Calculated properties

hybrid DFT (HSE06) run on Ba2AgAs (space group R-3m) finished: computed Eg = 1.14 eV
hybrid DFT (HSE06) run on BaSrPdAg (space group Amm2), +2% (001) biaxial strain (remark: without LO-TO splitting) finished: maximum zone-center phonon frequency (no LO-TO splitting) = 120 cm^-1
B3PW91 run on digallium trisulfide (space group Imm2) finished: computed Eg^dir = 3.060 eV; vs experiment: Ga2S3 (Cc): band gap 3.2 eV
hybrid DFT (HSE06) run on ordered Cd₀.₅Zn₀.₅Se₀.₇₅Te₀.₂₅ (space group Pm), shear strain of +6.75% between the [001] and [010] directions finished: computed Eg^dir = 1.553 eV, elastic strain energy = 7.553 meV/atom, shear stress component = 1.302 GPa
optB86b-vdW run on LaYAuGe (space group Amm2) finished: density of states within about 0.2 eV of the Fermi energy = 0.692 states/eV per atom, Fermi velocity averaged over the Fermi surface = 2.779 10⁵ m/s
DFT (r2SCAN) run on Ta2Nb2CN (space group Imm2), on the lattice of Ta2Mo2CN finished: electrical resistivity at 300 K = 75.2 μΩ cm
r²SCANh run on SeIBr (space group P1) finished: computed Eg = 1.54 eV
PET-OMAD-S (machine-learned potential) run on TiAu₄Zn₃ (space group P4/mmm) finished: cell volume per atom = 15.7 Å3/atom